IGZO (P2/m), Si<sub>Ga</sub>–Zn<sub>Ga</sub>, Ga and Zn ordered in rows, charge 0, atom: O with 1 Si at 1.64 Å and 2 Zn at 2.03 to 2.13 Å, 1.6 Å from the defect by HSE06 ΔSCF on r2SCAN geometries (remark: such values missed their lab check) → core-level O 1s binding-energy shift (relative to the same site in the perfect crystal) 0.25 eV, core-level O 1s binding-energy shift (relative to the mean over O's sites in the perfect crystal) 0.52 eV